Computed values

Compound	Space group	Theory	Magnetic moment [μ_B/atom]
Ti3Ir2ZnC	Fd-3m	DFT-PBEsol	0.00